Simulation summary

HSE06 on r2SCAN geometries predicts that Li_i at the In-terminated core of the 30° Shockley partial in indium(III) phosphide in F-43m, No. 216 (Burgers vector 1/6⟨112⟩, line along ⟨110⟩, glide plane (111), core structure: glide set, with its core atoms paired along the line, one defect per 16.7 Å of line) (remark: the same calculation in r2SCAN missed its lab check in Si; includes the potential of a charged line, which depends on the cell) has a defect–dislocation interaction energy at defect charge q = +1, with attraction counted as positive of 0.33 eV. DFT-r2SCAN gives Co substituting for Ga at an a-type threading edge dislocation (TED) in gallium(III) nitride in P6_3mc, No. 186 (Burgers vector 1/3⟨11-20⟩, line along [0001], glide plane (1-100), core structure: 8 ring, one defect per 10.4 Å of line) (remark: this method missed its lab check in Si; the clean core has a lower form, which was corrected for) a defect–dislocation interaction energy at defect charge q = -1, with attraction counted as positive of 0.89 eV and a defect–dislocation interaction energy at defect charge q = 0, with attraction counted as positive of 1.09 eV. DFT-r2SCAN predicts that O_i at the As-terminated core of the 90° Shockley partial in boron arsenide in F-43m, No. 216 (Burgers vector 1/6⟨112⟩, line along ⟨110⟩, glide plane (111), core structure: glide set, with the double-period reconstruction, one defect per 13.5 Å of line) (remark: this method missed its lab check in Si; the clean core has a lower form, which was corrected for; the core shifts or is rebuilt, so it depends on the defects' spacing; includes the potential of a charged line, which depends on the cell) has a defect–dislocation binding energy at E_F = E_V + 0.11 eV, positive for attraction of 2.16 eV and a defect–dislocation binding energy at E_F = E_V + 0.54 eV, positive for attraction of 2.26 eV. DFT-r2SCAN gives Sn-on-Ga substitution at the As-core perfect 60° dislocation of gallium(III) arsenide in F-43m, No. 216 (Burgers vector 1/2⟨110⟩, line along ⟨110⟩, glide plane (111), core structure: glide set, with a 5/7 ring and a single period, one defect per 16.0 Å of line) (remark: this method missed its lab check in Si; includes the potential of a charged line, which depends on the cell) a defect–dislocation binding energy at E_F = E_V + 0.16 eV, positive for attraction of 0.29 eV and a defect–dislocation binding energy at E_F = E_V + 0.72 eV, positive for attraction of 0.29 eV. dielectric-dependent r2SCAN hybrid on r2SCAN geometries gives C-site Si at the Si core of the vacancy-type Frank partial dislocation in silicon carbide in P6_3mc, No. 186 (4H polytype, Burgers vector 1/4[0001], line along ⟨11-20⟩, fault plane (0001), lowest core structure found, one defect per 12.3 Å of line) (remark: the same calculation in r2SCAN missed its lab check in Si; the clean core has a lower form, which was corrected for; the core shifts or is rebuilt, so it depends on the defects' spacing) a defect–dislocation interaction energy at defect charge q = 0, with attraction counted as positive of 4.19 eV. HSE06 on r2SCAN geometries predicts that Fe on Zn's site at the perfect screw dislocation in ZnSe in F-43m (Burgers vector 1/2⟨110⟩, line along ⟨110⟩, lowest core structure found, one defect per 16.0 Å of line) (remark: the same calculation in r2SCAN missed its lab check in Si) has a defect–dislocation binding energy at E_F = E_V + 0.13 eV, positive for attraction of 0.31 eV and a defect–dislocation binding energy at E_F = E_V + 2.31 eV, positive for attraction of 0.20 eV. dielectric-dependent r2SCAN hybrid on r2SCAN geometries gives Na on Cd's site at the Te core of the Frank partial of interstitial type in cadmium telluride in F-43m, No. 216 (Burgers vector 1/3⟨111⟩, line along ⟨110⟩, fault plane (111), lowest core structure found, one defect per 18.5 Å of line) (remark: the same calculation in r2SCAN missed its lab check in Si; includes the potential of a charged line, which depends on the cell) a defect–dislocation interaction energy at defect charge q = -1, with attraction counted as positive of 0.59 eV. DFT-r2SCAN predicts that Ru substituting for Si at the 30° Shockley partial in silicon in Fd-3m, No. 227 (Burgers vector 1/6⟨112⟩, line along ⟨110⟩, glide plane (111), core structure: glide set, with its core atoms paired along the line, one defect per 15.4 Å of line) (remark: this method missed its lab check) has a defect–dislocation interaction energy at defect charge q = 0, with attraction counted as positive of 0.08 eV.